First-principles data

With LDA, we obtain for PTaF8 (Cmmm) (at 1.5 GPa) (remark: doubtful) a hole mass (harmonic mean over directions) of 1.626 m_e.

With r2SCAN+D3(BJ), we obtain for ZrGeO4 (Cmmm) a formation energy of -2.70 eV/atom.